First-principles data

Formula & Space group & System & Theory & Remark & Result & measured \\
\hline
Ti8RhCu3 & P4/mmm & - & PBEsol+DMFT at 600 K with a fixed double counting & - & magnetic-ion contribution to the states at the poorer edge of the DMFT gap (0 if there is no gap or a wide band sets it) 0.00 % & - \\
beta-hexaboron monoxide & - & - & r²SCAN & - & G 222 GPa; Young's modulus of elasticity 506 GPa & B6O (R-3m): shear modulus 204 GPa, Young's modulus 459 GPa (ceramic, 298 K, with <1% B2O3, extrapolated to zero porosity) \\
B1 Gd1 & #166 & - & r²SCAN & - & largest atomic magnetic moment 7.22 μ_B; magnetization 2.62 T; spin polarization ratio at the Fermi energy (absolute value) 33 %; energetic preference for ferromagnetism over the lowest-lying alternative ordering 15 meV per magnetic atom & - \\
digenite (Cu9S5) & - & (01-15) face & r²SCAN & perhaps lowered by a distortion & E_surf 0.19 J/m^2 & - \\
wurtzite GaN & P63mc & - & r2SCAN+rVV10 & - & ΔHf -0.71 eV/atom & formation enthalpy -37.7 kcal/mol (N2 equilibrium pressure) \\
Ca1 I3 Li1 & #148 & - & r2SCAN+rVV10 & - & average volume per atom 35.1 Å³/atom & - \\
As1 Se3 Si1 & #148 & - & HSE06 & - & calculated minimum direct band gap 1.93 eV & - \\
NaAgGa2O4 & P21 & no spin & r²SCAN & - & calculated density 5.19 g/cc; E_coh 4.32 eV/atom & - \\
Ca1 Cr1 La1 O6 Ti1 & #7 & - & r²SCAN & - & bulk elastic modulus 192 GPa & - \\
Ag2 Ge1 S2 Te1 & #9 & - & r²SCAN & - & ΔHf -0.20 eV/atom & - \\
Mg2C3 & C2/m & - & HSE06 & - & calculated VBM–CBM gap 2.30 eV & - \\
Pb8 Te1 & #166 & - & r²SCAN & - & average volume per atom 31.1 Å³/atom & - \\
L12 CoNi3 & - & j: 0.6, double counting: fixed, bands: pbesol, kelvin: 600 & PBEsol+DMFT at 600 K with J = 0.6 eV and a fixed double counting, paramagnetic & - & Eg (DMFT, paramagnetic) 0.0 eV; m*/m_band (DMFT) 2.02; coefficient of the T-linear electronic heat capacity per formula unit in DMFT 64.3 mJ/(mol K²); DMFT long-time local moment along one axis in the paramagnetic state, maximum over sites 0.92 μ_B; highest DMFT-calculated instantaneous local moment along the quantization axis 1.59 μ_B & - \\
Ti4ZnN2 & Cmcm & double counting: following, bands: r2scan, kelvin: 600 & r2SCAN+DMFT at 600 K & - & magnetic-ion contribution to the states at the poorer edge of the DMFT gap (0 if there is no gap or a wide band sets it) 0.00 % & - \\
Mg1 Sc2 Te4 & #12 & - & rev-vdW-DF2 & - & magnetic moment per atom 0.00 Bohr magnetons per atom & - \\
Hf3Co2Si3 & Cmcm & - & PBEsol+DMFT at 600 K with a fixed double counting, paramagnetic & - & Eg (DMFT, paramagnetic) 0.0 eV; m*/m_band (DMFT) 1.22; coefficient of the T-linear electronic heat capacity per formula unit in DMFT 22.4 mJ/(mol K²); highest DMFT-calculated instantaneous local moment along the quantization axis 1.39 μ_B; DMFT long-time local moment along one axis in the paramagnetic state, maximum over sites 0.20 μ_B & - \\